DFT results

[MACE-MPA-0 (machine-learned potential)] NbTaLiNaO6 (R3) (remark: doubtful: the cell and its end members may not have kept one structure): formation energy referenced to the R3 phases of NaLiNb2O6 and NaLiTa2O6 = -3.466 meV per atom